Computed values

Formula  Symmetry  System  Method  Remark  Result
BeO  P42/mnm  -  GGA-PBEsol  -  effective mass of electrons 0.58 mₑ
ordered MoSe1.75Te0.25  #8  -  r2SCAN+D3(BJ)  -  minimum first-shell distance around Te 2.699 Å; d_max from Te to its first coordination shell 2.701 Å
ordered InSe0.5S0.5  #31  +1.6% biaxial strain in the (001) plane, other dimensions held  r²SCAN  -  hole effective mass mh* harmonically averaged over directions 0.653 mₑ; strain-induced change in total energy 2.179 meV atom⁻¹; average in-plane normal stress (+ tensile, − compressive) 0.854 GPa
Ge1 O6 Si1 Zr1  #3  at 10 GPa  r²SCAN  -  V/N 16.4 Å3/atom
Ba2PbSn3O9  P4/mmm  -  GGA-PBE  doubtful  V/N 14.3 Å3/atom
KNa2CrO3  P42/mnm  -  PBE+U  -  highest spin magnetic moment among all atomic sites 2.890 μB
S5 Se1 W3  -  2D form, +0.75% uniaxial strain along a shortest lattice vector  r²SCAN  doubtful  hole effective mass mh* harmonically averaged over directions 2.282 mₑ
GeSb2Te4 (GST-124)  -  2D form  PBE0@PBE  -  EA 3.67 eV